| Formula | Case | Method | Remark | 0/-1 CTL relative to the InP VBM [eV] |
|---|---|---|---|---|
| interstitial hydrogen near the interface of an Al2O3 layer on In-terminated InP(001) | 4.4 Å into the amorphous Al2O3 from interface 1, the upper cation-terminated (001) face of InP against Al2O3, bonded to 1 O at charge +1, bonded to 2 Al at charge -1 | HISS | one site in one model; a metastable level in HSE06; the same calculation in HSE06 missed its lab check | 0.84 |